DFT results

r2SCAN+rVV10 predicts that the reaction O-Ni(C5H5)* + H2 → O-NiH* + CpH (co-reactant's ligand exchange; following O-H* + NiCp2 → O-Ni(C5H5)* + CpH; the grafted Ni is bonded to one O of the surface) on α-cristobalite SiO2(101) with 4.9 single silanols per nm² (1.63 nm² cell) has a H-C distance at the transition state (a bond that the reaction forms) of 1.55 Å, a Ni-H distance at the transition state (a bond that the reaction forms) of 1.44 Å, a H-H distance at the transition state (a bond that the reaction breaks) of 2.15 Å, a Ni-C distance at the transition state (a bond that the reaction breaks, shortest of 5) of 2.00 Å, a Ni-C distance at the transition state (a bond that the reaction breaks, longest of 5) of 2.19 Å and a lower bound on the transition state's imaginary frequency of 676 cm-1.